First-principles data

r²SCAN run on Ba2AgP (R-3m), neutral Ag vacancy, Ag-rich finished: formation energy = -0.08 eV